Calculated properties

When tetragonal TiSiO4 [#88] is calculated with DFT (r2SCAN), the lowest q = 0 optical phonon frequency ν_opt (minus sign if imaginary) is 223.4 cm^-1, the mean electronic dielectric constant ε_∞ is 5.606, the long-wavelength index of refraction (isotropic average) is 2.368 and the extraordinary minus ordinary refractive index is -0.040.
When rhombohedral Sn2ZrSiO6 [#146] is calculated with r2SCAN+rVV10, the lowest q = 0 optical phonon frequency ν_opt (minus sign if imaginary) is 117.3 cm^-1.